Computed values

crystal; system; functional; ε_HOMO(R = 0.2 Å) [eV]; ε_HOMO(R = 0.25 Å) [eV]; ε_HOMO(R = 0.3 Å) [eV]; ε_HOMO(R = 0.35 Å) [eV]; ε_HOMO(R = 0.4 Å) [eV]; ε_HOMO(R = 0.45 Å) [eV]
isolated neutral Al–Nb diatomic system; lowest electronic state identified; scalar-relativistic r²SCAN; -1.47; -4.38; -4.36; -4.01; -3.61; -3.03